First-principles data

formula & space group & method & result \\
\hline
AuSb & P6$_{3}$/mmc & PBEsol & mean atomic volume 23.1 Å³ per atom \\
Ca$_{2}$Mg$_{3}$Ag & R$\bar{3}$m & optPBE-vdW & calculated bandgap 0.00 eV \\